We ran DFT-r2SCAN on the (001) surface of KCu2(SO4)2(OH)2 [C2/m] (ending in half a plane of KO2 over S, from the bulk band edges) and found that its ionization energy is 6.67 eV.

We ran DFT-r2SCAN on a tetragonal F13KSb4(100) slab [I-4] (top layer F, then F, Sb and F, from the bulk band edges) and found that its ionization energy is 8.12 eV.